| compound | symmetry | method | result | lab value |
|---|---|---|---|---|
| Ca$_{2}$BiO$_{2}$(AsO$_{4}$) | Cmc2$_{1}$ | r2SCAN+rVV10 | calculated density 5.29 g cm⁻³; ΔE vs. competing phases -31 meV per atom; cohesive energy 5.05 eV/atom | - |
| orthorhombic lanthanum titanium trioxide | - | r2SCAN meta-GGA | calculated density 6.27 g cm⁻³; ΔE vs. competing phases -18 meV per atom; cohesive energy 6.95 eV/atom; electronic density of states at the Fermi level N(E$_{F}$) 0.09 per eV per atom | - |
| Ca3Si4P6 | P21/m | r2SCAN meta-GGA | calculated density 2.54 g cm⁻³; ΔE vs. competing phases 59 meV per atom; cohesive energy 4.20 eV/atom | - |
| ScCoAl | Amm2 | r2SCAN meta-GGA | calculated density 4.66 g cm⁻³; ΔE vs. competing phases 30 meV per atom; cohesive energy 4.55 eV/atom; electronic density of states at the Fermi level N(E$_{F}$) 0.63 per eV per atom | - |
| Sr$_{3}$AsP$_{2}$ | P$\bar{6}$2m | r2SCAN meta-GGA | calculated density 3.77 g cm⁻³; ΔE vs. competing phases 10 meV per atom; cohesive energy 3.76 eV/atom | - |
| ThAlSi$_{2}$ | P$\bar{3}$m1 | r2SCAN meta-GGA | calculated density 6.27 g cm⁻³; ΔE vs. competing phases -4 meV per atom; cohesive energy 5.19 eV/atom; electronic density of states at the Fermi level N(E$_{F}$) 0.42 per eV per atom | - |
| MgIn$_{2}$C$_{2}$ | P$\bar{3}$m1 | r2SCAN meta-GGA | calculated density 6.05 g cm⁻³; ΔE vs. competing phases 812 meV per atom; cohesive energy 3.60 eV/atom | - |
| Sr2YOsO6 | P21/c | r2SCAN meta-GGA | calculated density 6.63 g cm⁻³; ΔE vs. competing phases -58 meV per atom; cohesive energy 6.04 eV/atom | - |
| MnCo5Ga6 | Immm | r2SCAN meta-GGA | calculated density 8.82 g cm⁻³; ΔE vs. competing phases 42 meV per atom; cohesive energy 3.83 eV/atom; electronic density of states at the Fermi level N(E$_{F}$) 0.31 per eV per atom | - |
| NbFe$_{3}$Ni$_{12}$ | P4/mmm | r2SCAN meta-GGA | calculated density 8.97 g cm⁻³; ΔE vs. competing phases 23 meV per atom; cohesive energy 4.91 eV/atom; electronic density of states at the Fermi level N(E$_{F}$) 0.56 per eV per atom | - |
| Hg$_{2}$CdTe$_{3}$ | Cc | r2SCAN+rVV10 | calculated density 7.15 g cm⁻³; ΔE vs. competing phases 4 meV per atom; cohesive energy 2.00 eV/atom | - |
| Zn$_{2}$PN$_{3}$ | Cmc2$_{1}$ | r2SCAN+rVV10 | calculated density 5.44 g cm⁻³; ΔE vs. competing phases -207 meV per atom; cohesive energy 4.15 eV/atom | - |
| tin ditelluride | P$\bar{3}$m1 | rev-vdW-DF2 | calculated density 6.61 g cm⁻³; ΔE vs. competing phases 70 meV per atom; electronic density of states at the Fermi level N(E$_{F}$) 0.55 per eV per atom | - |
| Sm$_{4}$Cd$_{3}$ | R$\bar{3}$ | r2SCAN meta-GGA | calculated density 7.92 g cm⁻³; ΔE vs. competing phases 47 meV per atom; electronic density of states at the Fermi level N(E$_{F}$) 1.12 per eV per atom | - |
| CuVSb$_{2}$S$_{6}$ | P1 | r2SCAN+rVV10 | calculated density 3.97 g cm⁻³; ΔE vs. competing phases 130 meV per atom; cohesive energy 3.74 eV/atom | - |
| BaCuSn$_{2}$ | Cmcm | r2SCAN meta-GGA | calculated density 6.60 g cm⁻³; ΔE vs. competing phases 22 meV per atom; electronic density of states at the Fermi level N(E$_{F}$) 0.45 per eV per atom | - |
| Cu$_{6}$CrO$_{8}$ | C2/m | r2SCAN+U | calculated density 6.14 g cm⁻³; ΔE vs. competing phases 103 meV per atom; electronic density of states at the Fermi level N(E$_{F}$) 0.24 per eV per atom | - |
| KNb4O5F | P4/mmm | r2SCAN meta-GGA | calculated density 5.83 g cm⁻³; ΔE vs. competing phases -21 meV per atom; cohesive energy 6.33 eV/atom; electronic density of states at the Fermi level N(E$_{F}$) 0.18 per eV per atom | - |
| lime (calcium oxide) | - | r2SCAN meta-GGA | calculated density 3.38 g cm⁻³; ΔE vs. competing phases -965 meV per atom; cohesive energy 5.68 eV/atom | density = 3.32 g/cm³ (theoretical density), cohesive energy = 1061 kJ/mol (atomization energy of the solid, per formula unit) |
| clinokurchatovite (CaMgB$_{2}$O$_{5}$) | - | r2SCAN meta-GGA | calculated density 3.01 g cm⁻³; ΔE vs. competing phases -8 meV per atom; cohesive energy 6.34 eV/atom | - |
| GaCr$_{3}$S$_{6}$ | I4$_{1}$/amd | r2SCAN meta-GGA | calculated density 3.75 g cm⁻³; ΔE vs. competing phases -6 meV per atom; cohesive energy 4.11 eV/atom | - |
| FeNiAs | Pm | r2SCAN meta-GGA | calculated density 8.16 g cm⁻³; ΔE vs. competing phases 73 meV per atom; electronic density of states at the Fermi level N(E$_{F}$) 0.29 per eV per atom | - |
| SrV$_{2}$H$_{6}$ | P6/mmm | r2SCAN meta-GGA | calculated density 3.48 g cm⁻³; ΔE vs. competing phases 19 meV per atom; cohesive energy 3.20 eV/atom | - |
| CsCl-type zirconium cobalt | - | r2SCAN meta-GGA | calculated density 7.54 g cm⁻³; ΔE vs. competing phases -128 meV per atom; cohesive energy 5.53 eV/atom; electronic density of states at the Fermi level N(E$_{F}$) 0.52 per eV per atom | density = 7.7 g/cm³ |
| laitakarite (Bi$_{4}$Se$_{3}$) | - | r2SCAN+rVV10 | calculated density 8.28 g cm⁻³; ΔE vs. competing phases 5 meV per atom; cohesive energy 2.90 eV/atom; electronic density of states at the Fermi level N(E$_{F}$) 0.05 per eV per atom | - |
| BaPtI$_{6}$ | R$\bar{3}$ | r2SCAN meta-GGA | calculated density 5.45 g cm⁻³; ΔE vs. competing phases 98 meV per atom; cohesive energy 2.72 eV/atom | - |
| CuVF$_{6}$ | P$\bar{1}$ | r2SCAN+U | calculated density 3.89 g cm⁻³; ΔE vs. competing phases -23 meV per atom | - |
| CeCrN2 | Pnma | r2SCAN meta-GGA | calculated density 7.50 g cm⁻³; ΔE vs. competing phases 41 meV per atom; cohesive energy 5.54 eV/atom | - |
| anti-K2NiF4-type Sr$_{4}$P$_{2}$O | - | r2SCAN meta-GGA | calculated density 3.85 g cm⁻³; ΔE vs. competing phases -30 meV per atom; cohesive energy 4.18 eV/atom | - |
| NbZn$_{2}$Ga | P4/mmm | r2SCAN meta-GGA | calculated density 8.14 g cm⁻³; ΔE vs. competing phases -24 meV per atom; cohesive energy 3.37 eV/atom; electronic density of states at the Fermi level N(E$_{F}$) 0.20 per eV per atom | - |
| dichromium boride | I4/mcm | r2SCAN meta-GGA | calculated density 6.88 g cm⁻³; ΔE vs. competing phases 63 meV per atom; cohesive energy 4.59 eV/atom; electronic density of states at the Fermi level N(E$_{F}$) 0.71 per eV per atom | density = 6.53 g/cm³ (CuAl2 type, theoretical (X-ray) density) |
| BaSrO$_{2}$ | Fd$\bar{3}$m | r2SCAN meta-GGA | calculated density 5.51 g cm⁻³; ΔE vs. competing phases 29 meV per atom | - |